Computed values

- GeSi<sub>5</sub> (Pm), arsenic on the germanium site, 1 in 8: r2SCAN+rVV10+SOC (remark: doubtful: it includes the strain energy of another functional's geometry) substitution energy 0.47 eV
- Cu<sub>2</sub>CrS<sub>4</sub> (P-42m), ultrathin sheet, 3 layers: r2SCAN+rVV10 E<sub>vac</sub> − E<sub>CBM</sub> 5.18 eV
- Pd<sub>2</sub>NiSb<sub>6</sub> (P-31m): PBEsol+DMFT largest local d moment surviving at long times in the paramagnet 0.054 Bohr magnetons, largest unscreened (instantaneous) d-shell local moment 0.967 Bohr magnetons, quasiparticle mass enhancement 1/Z 1.049
- PdNi3 (R-3m), (10-10) surface, 5.9 Å film: PBEsol E<sub>vac</sub> − E<sub>F</sub> 4.94 eV
- Ge<sub>5</sub>Te<sub>6</sub> (C2/m), neutral tellurium vacancy (site 2 of 3), 33-atom cell: HISS N(E) within ~0.4 eV of E<sub>F</sub> 0.198 states/eV per atom
- LaYPdCu (F-43m), (110) surface plane, 10.0 Å film: PBEsol (remark: doubtful) N(E) within ~0.2 eV of E<sub>F</sub> 0.775 states/eV per atom
- Mo<sub>3</sub>Si<sub>4</sub> (I4/mmm), neutral molybdenum vacancy (14-fold site), 35-atom cell, Si-rich: r2SCAN+SOC (remark: doubtful: it includes the strain energy of another functional's geometry) formation energy E<sub>f</sub> 2.39 eV
- Sn<sub>5</sub>Ge<sub>8</sub>Si (Imm2), phosphorus on the germanium site (site 6 of 8), 1 in 16: r²SCAN unit-cell edge length a 4.266 Å, unit-cell parameter b 4.210 Å, c 41.69 Å, avg. dopant–NN distance (4 neighbors) 2.531 Å, change in average atomic volume -0.195 %
- BaMn<sub>2</sub>Bi<sub>2</sub> (I4/mmm), selenium on the bismuth site, 1 in 10: r²SCAN (remark: not the ground state) unit-cell edge length a 4.558 Å, c 14.44 Å, avg. dopant–NN distance (4 neighbors) 2.700 Å, change in average atomic volume -1.870 %
- In<sub>2</sub>Au<sub>2</sub>Sn (P2<sub>1</sub>/m), (010) surface plane, 7.1 Å film: LDA (remark: doubtful: it includes the strain energy of another functional's geometry) surface energy per unit area 0.88 J/m2
- Cd<sub>4</sub>SSe<sub>3</sub> (C2/m), (010) surface plane, 5.9 Å film: PBEsol E<sub>vac</sub> − E<sub>F</sub> 4.99 eV
- Sc<sub>6</sub>Ge<sub>2</sub>PS<sub>3</sub> (P-1), chlorine on the sulfur site (site 2 of 2), 1 in 9: PET-OMat-S (machine-learned potential) substitution energy 0.78 eV